Calculated properties

At the SCAN level, TaWSi2C4 in P3m1 (remark: doubtful: it includes the strain energy of another functional's geometry) shows a heat of formation of 0.1 eV per atom.